Simulation summary

Cs3AuI2 in Amm2 | r2SCAN+rVV10 | formation energy from the elements -1.26 eV per atom
uranyl sulfate in #15 | r2SCAN+rVV10 | volumetric mass density 5.00 g/cm3 | energy of cohesion 5.61 eV per atom [experiment: UO2(SO4) (phase not stated): density = 5.24 g/cm³]
c-boron nitride(110) | r2SCAN meta-GGA | γ_surf 2.98 J m-2
Na7 O6 P1 in #8, element: Na, temperature: 600, vacancies: 2 | PET-OMAD corrected by PBEsol, by classical dynamics (remark: from simulated cells that differ widely) | log₁₀ of the sodium self-diffusion coefficient (or its upper limit) from molecular dynamics with a DFT-corrected interatomic potential at 600 K with 2% of Na sites vacant -5.85 cm²/s | log σ_ion (or upper bound) for Na from DFT-corrected MLIP MD at T = 600 K and 2% Na-site vacancy concentration -0.73 S/cm | activation energy of sodium self-diffusion with 2% vacancies on the sodium sublattice from molecular dynamics with a DFT-corrected interatomic potential 0.28 eV
Zr3Co4Ge2Si2 in Immm | r2SCAN meta-GGA | volume per atom 14.5 Å³ per atom
Ca1 Cs1 O10 Si4 Tl1 in #2 | DFT (PBEsol) | shear modulus 21 GPa | Young's modulus 55 GPa
La5 Sc1(132) in #63 | DFT-LDA | γ_surf 0.95 J m-2
Bi1 Cl1 O2 Zn1 in #99 | HSE06 hybrid DFT | calculated energy gap 3.30 eV
alpha-copper pyroarsenate(001) | r2SCAN+U | γ_surf 0.67 J m-2
Mg17Sb4Te11 in Imm2 | r2SCAN+rVV10 | bulk modulus B0 38 GPa
La4V3O12(PO4) in P1 | r2SCAN meta-GGA | formation energy from the elements -3.29 eV per atom
β-SnS in Cmcm | HSE06 hybrid DFT | calculated direct band gap 1.11 eV [experiment: SnS (orthorhombic, Pnma): smallest direct gap = 1.3 eV (bulk)]